{"compound": "Pd2B", "space_group": "Pnnm, orthorhombic", "system": "under biaxial strain of -3.6% in the (100) plane", "method": "r²SCAN-L", "density of electronic states g(E) within roughly 0.2 eV on either side of the Fermi level [states/eV per atom]": 0.273, "total energy per atom referenced to zero strain [meV per atom]": 16.95, "average in-plane stress (σxx + σyy)/2 (tensile > 0) [GPa]": -5.970}
{"compound": "TaAu2", "space_group": "P6/mmm, hexagonal", "method": "GW (G₀W₀@PBE)", "density of electronic states g(E) within roughly 0.2 eV on either side of the Fermi level [states/eV per atom]": 0.277, "Fermi-surface average of vF [10⁵ m/s]": 7.460}